DFT results

Calculations on an O atom (bonded to 3 In and 1 Ga; 2.41 Å from the defect) at an O vacancy (charge +2; the missing O was bonded to 3 In and 1 Ga; nearest metals Ga at 2.0 Å, In at 2.3 Å, In at 2.7 Å, In at 2.8 Å and In at 3.1 Å) in a-In-Ga-O (cation ratio In:Ga = 3:1) with LAK on r2SCAN geometries (remark: such values missed their lab check; a learned potential made the glass) yield a NQCC C_Q for ¹⁷O of 2.85 MHz.
With HSE06 on r2SCAN geometries, we obtain for an O atom (bonded to 1 In and 2 Ga; 3.06 Å from the defect) at an O vacancy (charge 0; the missing O was bonded to 3 Ga; nearest metals Ga at 1.4 Å, Ga at 1.8 Å, Ga at 2.2 Å, Ga at 3.4 Å and Ga at 3.4 Å) in a-In-Ga-O (cation ratio In:Ga = 1:5) (remark: such values missed their lab check; a learned potential made the glass) a NQCC C_Q for ¹⁷O of 5.23 MHz.
With HSE06 on r2SCAN geometries, we obtain for an O atom (bonded to 4 In at 2.16 to 2.26 Å) in amorphous phase of In-Ga-Zn-O with 5:1:6 cation stoichiometry (melt-quench model no. 6, without defects) (remark: such values missed their lab check; a learned potential made the glass) a NQCC C_Q for ¹⁷O of 1.93 MHz.
Calculations on an O atom (bonded to 1 In, 1 Ga and 1 Zn; 2.03 Å from the defect) at interstitial H (charge -1; as a hydroxyl; nearest metals Zn at 2.2 Å, Ga at 2.2 Å, In at 2.7 Å, Zn at 2.8 Å and Ga at 3.1 Å) in amorphous phase of In-Ga-Zn-O with 1:2:1 cation stoichiometry with r2SCAN (remark: such values missed their lab check; a learned potential made the glass; metals trap two of the electrons, and in HSE06 such forms are almost never as stable as charge +1) yield a NQCC C_Q for ¹⁷O of 4.34 MHz and an EFG tensor asymmetry of 0.20.
Calculations on an O atom (bonded to 3 In and 1 Zn at 1.95 to 2.32 Å) in amorphous phase of In-Ga-Zn-O with 3:1:1 cation stoichiometry (melt-quench model no. 5, without defects) with r2SCAN (remark: such values missed their lab check; a learned potential made the glass) yield a NQCC C_Q for ¹⁷O of 2.79 MHz and an EFG tensor asymmetry of 0.61.
With r2SCAN, we obtain for an O atom (bonded to 4 Zn; 3.35 Å from the defect) at an O vacancy (charge 0; the missing O was bonded to 1 In and 3 Zn; nearest metals Zn at 1.7 Å, Zn at 1.9 Å, Zn at 2.0 Å, In at 2.6 Å and Zn at 3.1 Å) in amorphous In-Zn oxide (In:Zn = 1:5) (remark: such values missed their lab check; a learned potential made the glass; it may ionize in a larger cell) a NQCC C_Q for ¹⁷O of -2.36 MHz and an EFG tensor asymmetry of 0.64.
Calculations on an O atom (bonded to 1 In and 2 Zn; 3.04 Å from the defect) at an O vacancy holding two H (charge 0; as two H on metals; the missing O was bonded to 1 In, 1 Ga and 2 Zn; nearest metals In at 2.1 Å, Zn at 2.1 Å, Zn at 2.1 Å, Ga at 2.5 Å and Zn at 3.4 Å) in amorphous In-Ga-Zn oxide (In:Ga:Zn = 1:1:2) with HSE06 on r2SCAN geometries (remark: such values missed their lab check; a learned potential made the glass) yield a NQCC C_Q for ¹⁷O of 4.37 MHz.
With LAK on r2SCAN geometries, we obtain for an O atom (bonded to 1 In, 1 Ga and 1 Zn; 2.96 Å from the defect) at an O vacancy (charge +2; the missing O was bonded to 2 Ga and 1 Zn; nearest metals Ga at 1.9 Å, Zn at 2.6 Å, Ga at 2.6 Å, Ga at 3.3 Å and Zn at 3.4 Å) in amorphous phase of In-Ga-Zn-O with 1:3:2 cation stoichiometry (remark: such values missed their lab check; a learned potential made the glass) a NQCC C_Q for ¹⁷O of 4.44 MHz.
With r2SCAN, we obtain for an O atom (bonded to 4 Zn; 2.91 Å from the defect) at an O vacancy holding one H (charge -1; as H on metal; the missing O was bonded to 4 Zn; nearest metals Zn at 1.6 Å, Zn at 1.7 Å, Zn at 1.7 Å, Zn at 2.2 Å and Zn at 3.5 Å) in a-Ga-Zn-O (cation ratio Ga:Zn = 1:5) (remark: such values missed their lab check; a learned potential made the glass; metals trap two of the electrons, and in HSE06 such forms are almost never as stable as charge +1) a NQCC C_Q for ¹⁷O of -1.98 MHz and an EFG tensor asymmetry of 0.57.
Calculations on an O atom (bonded to 1 In and 2 Ga; 2.66 Å from the defect) at an O vacancy holding one H (charge -1; as H on metal; the missing O was bonded to 3 Ga; nearest metals Ga at 1.6 Å, Ga at 2.1 Å, Ga at 2.9 Å, In at 3.1 Å and In at 3.4 Å) in a-In-Ga-O (cation ratio In:Ga = 1:2) with LAK on r2SCAN geometries (remark: such values missed their lab check; a learned potential made the glass; metals trap two of the electrons, and in HSE06 such forms are almost never as stable as charge +1; includes a lasting rearrangement of the glass) yield a NQCC C_Q for ¹⁷O of 4.19 MHz.
With LAK on r2SCAN geometries, we obtain for an O atom (bonded to 2 Ga and 1 Zn; to 2 Ga and 2 Zn without the defect; 2.99 Å from the defect) at an O vacancy holding one H (charge +1; as H on metal; the missing O was bonded to 2 Ga and 2 Zn; nearest metals Ga at 1.7 Å, Ga at 2.2 Å, Zn at 2.5 Å, Zn at 2.5 Å and Zn at 2.9 Å) in a-Ga-Zn-O (cation ratio Ga:Zn = 2:1) (remark: such values missed their lab check; a learned potential made the glass) a NQCC C_Q for ¹⁷O of 3.08 MHz.
With r2SCAN, we obtain for an O atom (bonded to 2 In and 2 Zn at 1.99 to 2.40 Å) in amorphous phase of In-Ga-Zn-O with 1:1:4 cation stoichiometry (melt-quench model no. 6, without defects) (remark: such values missed their lab check; a learned potential made the glass) a NQCC C_Q for ¹⁷O of -2.45 MHz and an EFG tensor asymmetry of 0.11.
Calculations on an O atom (bonded to 1 Ga and 2 Zn; to 2 Ga and 1 Zn without the defect; 1.80 Å from the defect) at an O vacancy with one H 3.8 Å away (charge -1; as H on metal; the missing O was bonded to 2 Ga and 1 Zn; the metals nearest to the vacant site are Zn at 1.7 Å, Ga at 1.8 Å, Zn at 2.1 Å, Zn at 2.4 Å and Zn at 2.8 Å) in amorphous Ga-Zn oxide (Ga:Zn = 1:2) with LAK on r2SCAN geometries (remark: such values missed their lab check; a learned potential made the glass; metals trap two of the electrons, and in HSE06 such forms are almost never as stable as charge +1; the sign means little, as η is near 1) yield a NQCC C_Q for ¹⁷O of 3.57 MHz.
Calculations on an O atom (bonded to 2 In and 1 Ga at 1.85 to 2.49 Å) in amorphous phase of In-Ga-Zn-O with 4:1:1 cation stoichiometry (melt-quench model no. 7, without defects) with r2SCAN (remark: such values missed their lab check; a learned potential made the glass) yield a NQCC C_Q for ¹⁷O of 4.18 MHz and an EFG tensor asymmetry of 0.37.
Calculations on an O atom (bonded to 3 In and 1 Ga; 3.33 Å from the defect) at an O vacancy with one H 3.2 Å away (charge -1; as H on metal; the missing O was bonded to 3 In and 1 Ga; the metals nearest to the vacant site are Ga at 1.7 Å, In at 1.8 Å, In at 2.5 Å, Ga at 3.6 Å and Ga at 3.7 Å) in a-In-Ga-O (cation ratio In:Ga = 1:1) with LAK on r2SCAN geometries (remark: such values missed their lab check; a learned potential made the glass; metals trap two of the electrons, and in HSE06 such forms are almost never as stable as charge +1) yield a NQCC C_Q for ¹⁷O of -1.30 MHz.
With LAK on r2SCAN geometries, we obtain for an O atom (bonded to 1 In and 2 Ga; 2.84 Å from the defect) at interstitial H (charge -1; as H on metal; nearest metals In at 1.8 Å, Ga at 1.9 Å, Ga at 2.7 Å, Ga at 3.2 Å and In at 3.2 Å) in amorphous In-Ga-Zn oxide (In:Ga:Zn = 2:1:1) (remark: such values missed their lab check; a learned potential made the glass; the structure isn't a minimum in HSE06; usually not the lowest form at this charge; includes a lasting rearrangement of the glass) a NQCC C_Q for ¹⁷O of 5.43 MHz.
With HSE06 on r2SCAN geometries, we obtain for an O atom (bonded to 4 In; 3.72 Å from the defect) at interstitial H (charge -1; as H on metal; nearest metals In at 2.1 Å, In at 2.2 Å, In at 2.4 Å, In at 2.5 Å and In at 3.2 Å) in a-In2O3 (remark: such values missed their lab check; a learned potential made the glass; usually not the lowest form at this charge; includes a lasting rearrangement of the glass) a NQCC C_Q for ¹⁷O of -3.16 MHz.
Calculations on an O atom (bonded to 3 In and 1 Zn; 2.61 Å from the defect) at an O vacancy holding two H (charge 0; as one H on metal and a hydroxyl; the missing O was bonded to 3 In; nearest metals In at 2.0 Å, In at 2.2 Å, In at 2.3 Å, Zn at 3.0 Å and In at 3.2 Å) in amorphous InGaZnO4 with LAK on r2SCAN geometries (remark: such values missed their lab check; a learned potential made the glass; includes a lasting rearrangement of the glass) yield a NQCC C_Q for ¹⁷O of 1.69 MHz.
With LAK on r2SCAN geometries, we obtain for an O atom (bonded to 1 In and 2 Ga; 3.21 Å from the defect) at interstitial H (charge +1; as a hydroxyl; nearest metals Zn at 2.3 Å, Zn at 2.5 Å, Zn at 2.8 Å, Ga at 3.1 Å and Zn at 3.1 Å) in amorphous phase of In-Ga-Zn-O with 3:1:2 cation stoichiometry (remark: such values missed their lab check; a learned potential made the glass) a NQCC C_Q for ¹⁷O of 5.36 MHz.
With LAK on r2SCAN geometries, we obtain for an O atom (bonded to 1 In and 3 Zn; 3.66 Å from the defect) at an O vacancy (charge +2; the missing O was bonded to 2 In and 2 Zn; nearest metals In at 2.4 Å, Zn at 2.5 Å, Zn at 2.7 Å, In at 2.8 Å and Zn at 2.9 Å) in a-In-Zn-O (cation ratio In:Zn = 1:2) (remark: such values missed their lab check; a learned potential made the glass; includes a lasting rearrangement of the glass; the sign means little, as η is near 1) a NQCC C_Q for ¹⁷O of -2.52 MHz.
With HSE06 on r2SCAN geometries, we obtain for an O atom (bonded to 2 In and 1 Zn; 2.58 Å from the defect) at interstitial H (charge -1; as a hydroxyl; nearest metals Zn at 2.6 Å, Zn at 2.6 Å, In at 2.7 Å, In at 2.7 Å and Zn at 3.0 Å) in a-In-Zn-O (cation ratio In:Zn = 1:1) (remark: such values missed their lab check; a learned potential made the glass; it may ionize in a larger cell; metals trap two of the electrons, and in HSE06 such forms are almost never as stable as charge +1; includes a lasting rearrangement of the glass) a NQCC C_Q for ¹⁷O of -3.71 MHz.
Calculations on an O atom (bonded to 2 In and 1 Ga; 2.79 Å from the defect) at interstitial H (charge -1; as H on metal; nearest metals In at 1.9 Å, In at 2.0 Å, Ga at 2.7 Å, In at 3.1 Å and Zn at 3.2 Å) in amorphous phase of In-Ga-Zn-O with 2:3:1 cation stoichiometry with LAK on r2SCAN geometries (remark: such values missed their lab check; a learned potential made the glass; usually not the lowest form at this charge; includes a lasting rearrangement of the glass) yield a NQCC C_Q for ¹⁷O of 4.92 MHz.
Calculations on an O atom (bonded to 3 In and 1 Ga; 3.22 Å from the defect) at an O vacancy (charge 0; the missing O was bonded to 1 In, 2 Ga and 1 Zn; nearest metals Ga at 1.8 Å, In at 1.8 Å, Zn at 2.5 Å, Ga at 2.5 Å and Ga at 3.5 Å) in amorphous phase of In-Ga-Zn-O with 3:2:1 cation stoichiometry with r2SCAN (remark: such values missed their lab check; a learned potential made the glass) yield a NQCC C_Q for ¹⁷O of 2.33 MHz and an EFG tensor asymmetry of 0.43.
With HSE06 on r2SCAN geometries, we obtain for an O atom (bonded to 1 In and 2 Ga; 3.44 Å from the defect) at interstitial H (charge -1; as a hydroxyl; nearest metals Ga at 2.4 Å, In at 2.7 Å, Ga at 3.0 Å, Ga at 3.3 Å and Ga at 3.4 Å) in amorphous phase of In-Ga-Zn-O with 1:4:1 cation stoichiometry (remark: such values missed their lab check; a learned potential made the glass; metals trap two of the electrons, and in HSE06 such forms are almost never as stable as charge +1; includes a lasting rearrangement of the glass) a NQCC C_Q for ¹⁷O of 6.86 MHz.
Calculations on an O atom (bonded to 3 Ga at 1.88 to 1.97 Å) in a-Ga-Zn-O (cation ratio Ga:Zn = 1:1) (melt-quench model no. 5, without defects) with HSE06 on r2SCAN geometries (remark: such values missed their lab check; a learned potential made the glass) yield a NQCC C_Q for ¹⁷O of 6.00 MHz.
With HSE06 on r2SCAN geometries, we obtain for an O atom (bonded to 1 In and 2 Zn; 1.99 Å from the defect) at interstitial H (charge -1; as a hydroxyl; nearest metals Zn at 2.4 Å, Zn at 2.6 Å, In at 2.7 Å, In at 2.8 Å and In at 2.8 Å) in amorphous In-Zn oxide (In:Zn = 2:1) (remark: such values missed their lab check; a learned potential made the glass; it may ionize in a larger cell; metals trap two of the electrons, and in HSE06 such forms are almost never as stable as charge +1) a NQCC C_Q for ¹⁷O of -5.36 MHz.
With LAK on r2SCAN geometries, we obtain for an O atom (bonded to 3 In; to 3 In and 1 Zn without the defect; 2.74 Å from the defect) at an O vacancy holding one H (charge -1; as H on metal; the missing O was bonded to 3 In; nearest metals In at 1.8 Å, In at 2.2 Å, In at 2.2 Å, In at 2.9 Å and In at 3.6 Å) in amorphous phase of In-Ga-Zn-O with 10:1:1 cation stoichiometry (remark: such values missed their lab check; a learned potential made the glass; it may ionize in a larger cell; metals trap two of the electrons, and in HSE06 such forms are almost never as stable as charge +1) a NQCC C_Q for ¹⁷O of 2.84 MHz.
Calculations on an O atom (bonded to 3 Ga; 3.81 Å from the defect) at interstitial H (charge -1; as H on metal; nearest metals Ga at 1.7 Å, Ga at 1.9 Å, Ga at 2.7 Å, Ga at 3.3 Å and Ga at 3.4 Å) in a-Ga-Zn-O (cation ratio Ga:Zn = 5:1) with HSE06 on r2SCAN geometries (remark: such values missed their lab check; a learned potential made the glass; usually not the lowest form at this charge) yield a NQCC C_Q for ¹⁷O of 5.89 MHz.
Calculations on an O atom (bonded to 1 In and 2 Zn; 3.73 Å from the defect) at interstitial H (charge -1; as a hydroxyl; nearest metals Zn at 2.5 Å, In at 2.5 Å, Zn at 2.5 Å, Zn at 2.6 Å and In at 2.7 Å) in amorphous phase of In-Ga-Zn-O with 2:1:3 cation stoichiometry with r2SCAN (remark: such values missed their lab check; a learned potential made the glass; it may ionize in a larger cell; metals trap two of the electrons, and in HSE06 such forms are almost never as stable as charge +1) yield a NQCC C_Q for ¹⁷O of 4.30 MHz and an EFG tensor asymmetry of 0.68.
Calculations on an O atom (bonded to 4 In; to 3 In and 1 Ga without the defect; 2.27 Å from the defect) at an O vacancy (charge +2; the missing O was bonded to 4 In; nearest metals In at 1.8 Å, In at 2.3 Å, In at 2.5 Å, In at 2.8 Å and Ga at 3.5 Å) in amorphous In-Ga oxide (In:Ga = 2:1) with r2SCAN (remark: such values missed their lab check; a learned potential made the glass; includes a lasting rearrangement of the glass) yield a NQCC C_Q for ¹⁷O of 5.13 MHz and an EFG tensor asymmetry of 0.83.
With r2SCAN, we obtain for an O atom (bonded to 4 In; 3.70 Å from the defect) at an O vacancy (charge +2; the missing O was bonded to 3 In; nearest metals In at 2.2 Å, In at 2.4 Å, In at 2.7 Å, Zn at 2.9 Å and In at 3.4 Å) in a-In-Zn-O (cation ratio In:Zn = 5:1) (remark: such values missed their lab check; a learned potential made the glass) a NQCC C_Q for ¹⁷O of 1.43 MHz and an EFG tensor asymmetry of 0.50.
Calculations on an O atom (bonded to 1 In and 2 Zn; 2.92 Å from the defect) at interstitial H (charge -1; as H on metal; nearest metals Zn at 1.6 Å, Zn at 1.7 Å, Zn at 2.9 Å, Zn at 3.1 Å and Zn at 3.2 Å) in amorphous phase of In-Ga-Zn-O with 1:3:6 cation stoichiometry with HSE06 on r2SCAN geometries (remark: such values missed their lab check; a learned potential made the glass; usually not the lowest form at this charge; includes a lasting rearrangement of the glass) yield a NQCC C_Q for ¹⁷O of 4.64 MHz.